DFT results

Compound, Space group, Case, observed, Theory, Remark, Average electron effective mass [m₀]
Sr2PbMnO6, P-3m1, -, -, PBEsol, not the ground state, 0.52
GeSi11, Pmm2, +1% strain applied along the [010] axis, -, GFN1-xTB (tight binding), doubtful, 0.36
ordered Li4Si0.5Ge0.5O4, Amm2, -0.8% strain applied along the [010] axis, -, GLLB-SC, -, 0.72
LuScTa2O8, Cm, -2% strain applied along the [100] axis, -, PW91, -, 0.94
ordered MgGe0.5Si0.5O3, Cc, strained +3% in shear between [100] and [010], -, RPBE, -, 0.46
Cd2HgF6, P-3m1, +3% (0001) biaxial strain, -, LDA, -, 0.35
PbZnSe2, P3m1, at 2 GPa, -, r2SCAN, -, 0.36
KMgHBr2, Pmmm, -, -, LDA, -, 0.79
Cd3ZnS4, P3m1, +2.4% biaxial strain in the (0001) plane, -, PBE, -, 0.13
Sc4GaN5, Immm, -, -, PBEsol, -, 0.27
Ta2O5, Pbam, +2.25% shear strain between [010] and [100], -, PBEsol, -, 0.69
cubic perovskite CsCdF3, Pm-3m, -, -, PBE, -, 0.41
CuGaI4, I-4, +0.75% (001) biaxial strain, -, LDA, doubtful, 0.82
ordered Hf0.5Zr0.5O2, R-3m, -, -, PBEsol, -, 0.93
Cd6ZnS7, Cm, -, -, GLLB-SC, -, 0.17
Na2WO4, Fd-3m, "uniaxial strain ∥ [111]: -4.5%, transverse dimensions constant", -, LDA, -, 0.52
InGa3Al2N6, Cm, -, -, SCAN, -, 0.21
Ba2HfZrO6, P4/mmm, -, -, PBEsol, -, 0.49
Bi2WO6, Aea2, +0.8% uniaxial strain along [001], -, PBEsol, doubtful, 1.71
ordered AlSe0.5S0.5, P-6m2, +1.5% (0001) biaxial strain, -, r²SCAN+D4, -, 0.72
Hf3GeO8, Cmmm, at 12 GPa, -, r2SCAN, -, 0.73
ScGaAlN3, I4mm, "+3% uniaxial strain along [110], other dimensions held", -, PBE, doubtful, 0.31
ordered CuGa0.5Al0.5O2, P-3m1, +0.5% strain applied along the [11-20] axis, -, revTPSS, -, 0.54
ordered Ge0.25Si0.75O2, P3, -, -, PBE, -, 0.63
Na2HgF4, I4/mmm, under an applied pressure of 2 GPa, -, PBE+D4, -, 0.64
Ge2N2O, Imm2, -, -, PBEsol+D3(BJ), -, 0.33
Zr3GeO8, Pmmm, +2% strain applied along the [010] axis, -, PBE, -, 0.34
SnSi2C3, I-4m2, -, -, mBJ, -, 0.33
KCdCl3, Pm-3m, -, -, optB88-vdW, -, 0.23
Bi2S3, -, sheet, -, LDA, -, 0.14
Bi2Te3, -, "sheet, +2% uniaxial strain along a shortest lattice vector", -, GLLB-SC, -, 0.11
14H-SiC, P3m1, -3.6% (0001) biaxial strain, "unstrained SiC (alpha, wurtzite, P63mc): electron mass = 0.6 m_e (300 K)", PBEsol, -, 0.52